Simulation summary

With GGA-PBEsol, we obtain for Ti5Ta (No. 38) a V/N of 16.8 Å³/atom. With r2SCAN+D3(BJ), we obtain for MgVI4 (C2/m) (spins parallel) a net magnetic moment μ of 0.50 μB per atom. With r2SCAN meta-GGA, we obtain for CaBPO5 (calcium borophosphate) (No. 154) a calculated energy gap of 6.23 eV. Calculations on HfZr3Sb2P2 (No. 156) (-1.5% biaxial strain parallel to (10-10)) with r2SCAN meta-GGA yield a lattice parameter c of 13.05 Å, a density of 7.572 g/cc, a mean NN distance of 2.665 Å, a distance from phosphorus to the closest atom in its first coordination shell of 2.563 Å, a first-shell P bond distance (max.) of 2.617 Å and a (10-10) out-of-plane strain of 1.379 %. Calculations on Ti3VC2P2 (No. 164) with r2SCAN+rVV10 (remark: doubtful: it includes the strain energy of another functional's geometry) yield a ΔE vs. P3m1 order of -0.124 meV atom⁻¹. With SCAN, we obtain for PdNi2B (No. 63) (+0.5% biaxial strain parallel to (001)) an electronic density of states near the Fermi level (within about 0.2 eV) of 0.610 states/eV per atom. Calculations on Au4CuBi4 (I-42m) (at 2 GPa) with HSE06 hybrid DFT yield a calculated energy gap of 0.00 eV. Calculations on AgRhSi2 (No. 11) with PET-OMat-S (machine-learned potential) yield a V/N of 16.0 Å³/atom. Calculations on HfRuGa2 (No. 63) with GAM (remark: doubtful: it includes the strain energy of another functional's geometry) yield an enthalpy of formation of -0.50 eV/atom. With HSEsol, we obtain for ZnGaSnBi3 (Imm2) (+6.75% shear strain between [001] and [100]) a calculated energy gap of 0.00 eV. Calculations on Sc2O2Se (No. 71) with GGA-PBEsol yield a CBM effective mass of 1.57 m_e. Calculations on In5AlP4As2 (No. 156) with HSE06 hybrid DFT yield a CBM effective mass of 0.08 m_e.